Simulation summary

formula  space group  system  theory  remark  result
bare (110) face of molybdenum  -  butylamine adsorbed, lateral cell area: 1.12 nm²  rev-vdW-DF2//r2SCAN+rVV10  this method missed its lab check on desorption  adsorption energy for molecular (undissociated) adsorption, negative if favourable -1.50 eV
the aqueous cleavage of the Si-N bond of SiH2(NH2)-NHSiH3 (a cluster model of hydrogen-rich nitride or polysilazane) by water (helped by H3PO4)  -  3 further explicit waters, etchant at 1 mol/L, associative path  ωB97M-V/SMD//B3LYP-D4  this method missed its lab check; probably overstates the barrier, as another protonated group would leave first; ωB97M-V's Si-N barriers are far below those from measured etch rates  Gibbs free energy barrier at 25 °C (largest rise from the reactants or any preceding minimum) 34.4 kJ/mol; per-bond log10 TST rate (rate in s⁻¹) for 1 M etchant at T = 25 °C 6.8
clean Cr2O3(01-12) surface  -  reaction Cr(acac)3* + 3 H* (on O) → Cr vacancy holding 3 H + Cr(acac)3(g) at a top Cr atom (originally bonded to 5 O), lateral cell area of 1.32 nm²  RPBE//r2SCAN+rVV10  not checked against measurements; a state may be metastable; crowded by its periodic images  etch product desorption energy -1.20 eV
Ir(111)-(2×2)-O (θ = 1/4, fcc sites)  -  N atom (bonded to 2 C and Ti, and to Ir of the surface; one of 2 alike) of intact adsorbed Ti(NMe2)4, areal coverage of 0.98 per square nanometer  PBEsol ΔSCF on r2SCAN+rVV10 geometries  its lab check passed, but had no case like this; partly dissociated, with a bond stretched by over 18%  binding energy Eb of the nitrogen 1s level with respect to the Fermi energy after calibration to one experimental line 397.94 eV
amorphous In-Ga mixed oxide with a molar In-to-Ga ratio of 2:1  -  O atom (bonded to 2 In and 1 Ga; 3.28 Å from the defect) at an O vacancy (charge 0; the missing O was bonded to 1 In and 2 Ga; nearest metals In at 1.7 Å, Ga at 1.8 Å, Ga at 2.5 Å, Ga at 3.3 Å and In at 3.4 Å)  r2SCAN  not checked against measurements; a learned potential made the glass; includes a lasting rearrangement of the glass; with the core hole its sign may differ  initial-state ΔBE(O 1s) vs. the O mean in the defect-free film -0.45 eV; defect-induced initial-state shift in the O 1s binding energy of the same atom -0.35 eV
amorphous Ga-Zn mixed oxide with a molar Ga-to-Zn ratio of 1:1  -  Zn atom (neighbours O at 1.90, 1.97 and 1.99 Å; nearest metal Ga at 2.90 Å; 1.87 Å from the defect) with the most spin in its sphere at an O vacancy (charge +1; the missing O was bonded to 1 Ga and 3 Zn; nearest metals Zn at 1.9 Å, Zn at 1.9 Å, Ga at 2.0 Å, Zn at 2.1 Å and Zn at 3.7 Å)  r2SCAN  not checked against measurements; a learned potential made the glass; the isotropic part lacks core polarization; this form is never the stable one in HSE06  isotropic ⁶⁷Zn hyperfine coupling constant 138 MHz; zinc-67 principal hyperfine parameter A of smallest magnitude 130 MHz; zinc-67 principal hyperfine parameter A of intermediate magnitude 132 MHz; principal ⁶⁷Zn hyperfine coupling constant of largest magnitude 152 MHz
cubic tungsten (W)  Im-3m  vacancy-trapped fluorine, F in 5-fold W coordination  r2SCAN  -  lowest of the three local vibrational mode energies of F (host atoms fixed) 19 meV; F vibrational energy ħω (middle of three modes, frozen host lattice) 19 meV; ħω_max of the three F modes (fixed host) 40 meV
atomic F adsorbed on hydroxylated monoclinic ZrO2(-111), with 2.3 terminal OH, 2.3 bridging OH and 2.3 H2O per nm²  -  surface concentration 0.75E14 cm-2  r2SCAN+rVV10  -  Q_Bader(adsorbate), net -0.76 e; adsorption-induced vacuum level shift 0.20 eV; size of the Hirshfeld-partitioned spin moment on the adsorbed species 0.00 Bohr magnetons